1. SiO2 (amorphous, Si-CH3 coverage 4.1 nm⁻²), surface C atom (bonded to 3 H, and to C of the adsorbate; 1.7 Å below the adsorbate-free surface's top heavy atom) beside reacted butanal (turned into C5H11O (with CH3 from the slab, on Si)), surface coverage 0.69 nm⁻²: r2SCAN ΔSCF on r2SCAN+rVV10 geometries (remark: its lab check passed, but had no case like this; one small patch, and a learned potential made the glass; other products may be lower) C 1s XPS binding energy referred to the vacuum level of the surface before adsorption and calibrated to a single measured peak 289.20 eV